Computed values

With HSE, we obtain for interstitial F complexed with substitutional Sn in silicon (charge 0, spin 1/2, about Cs symmetry, nucleus: Si with 4 Si at 2.36 Å, 4.45 Å from the atom with the most spin, mean of 3 alike) (remark: this charge is never the stable one; probably depends on the cell's size; the isotropic part lacks core polarization) a Fermi-contact hyperfine coupling a for silicon-29 of -30.4 MHz and a silicon-29 dipolar hyperfine coupling constant (A∥ − A_iso)/2 of 0.24 MHz. Calculations on Ge on Si's site next to a vacancy of C in 4H-SiC (P63mc) (4H polytype, charge +1, spin 1/2, on the hexagonal site of Si and the quasi-cubic site of C, about Cs symmetry, nucleus: Si with 3 C at 1.84 to 1.89 Å, 3.27 Å from the atom with the most spin) with HSE (remark: the isotropic part lacks core polarization) yield a Fermi-contact hyperfine coupling a for silicon-29 of -87.5 MHz and a silicon-29 dipolar hyperfine coupling constant (A∥ − A_iso)/2 of -13.6 MHz. With HSE, we obtain for Si-site Sc in alpha-quartz silica (charge 0, spin 1/2, about C1 symmetry, nucleus: Si with 4 O at 1.60 to 1.63 Å, 4.17 Å from the atom with the most spin) (remark: HSE06, which gave the structure, may spread the hole too far; the isotropic part lacks core polarization) a Fermi-contact hyperfine coupling a for silicon-29 of 0.88 MHz and a silicon-29 dipolar hyperfine coupling constant (A∥ − A_iso)/2 of -0.17 MHz. Calculations on Si-site Mn in β-silicon nitride (charge -2, spin 5/2, about Cs symmetry, nucleus: Si with 4 N at 1.64 to 1.75 Å, 3.1 Å from the atom with the most spin) with HSE (remark: the isotropic part lacks core polarization) yield a Fermi-contact hyperfine coupling a for silicon-29 of -2.58 MHz and a silicon-29 dipolar hyperfine coupling constant (A∥ − A_iso)/2 of -0.45 MHz.